First-principles data

PW91 predicts that NbMoNi₆ in Pmm2 ((1+1) SL) has a formation energy per atom of -0.22 eV per atom.
PET-OMat-S (machine-learned potential) gives CoCu in P4/mmm ((1+1) SL) a formation energy per atom of 0.17 eV per atom.
MACE-MPA-0 (machine-learned potential) gives HfTiZr₂N₄ in Pmm2 ((2+2) SL) a formation energy per atom of -1.69 eV per atom.
DFT-PBEsol predicts that AgPb in P4/mmm ((3+3) SL) has a formation energy per atom of 0.05 eV per atom.
revTPSS gives PbP in P3̄m1 (remark: doubtful: it includes the strain energy of another functional's geometry) a formation energy per atom of 0.16 eV per atom.
PBE+D3(BJ) predicts that In₂Al₂SSe₃ in P3m1 has a formation energy per atom of -0.59 eV per atom.
vdW-DF predicts that a 2D sheet of MoSeTe has a formation energy per atom of -0.28 eV per atom.
DFT (LDA) gives BaSrMg₄Bi₄ in P3̄m1 ((2+2) SL) (remark: doubtful: it includes the strain energy of another functional's geometry) a formation energy per atom of -0.66 eV per atom.
DFT-PBEsol predicts that Mg3SbAs in P2/c (2 + 2 superlattice) has a formation energy per atom of -0.48 eV per atom.
PET-MAD-S 1.6 (machine-learned potential) predicts that ordered PtGe₀.₅Si₀.₅ in Pmc2₁ has a formation energy per atom of -0.56 eV per atom.
SevenNet-l3i5 (machine-learned potential) predicts that V₂TaTiC₄ in P2/c ((2+2) SL) has a formation energy per atom of -0.63 eV per atom.
revPBE predicts that InGaAlAs₃ in Pc ((2+2) SL) (remark: doubtful: it includes the strain energy of another functional's geometry) has a formation energy per atom of -0.34 eV per atom.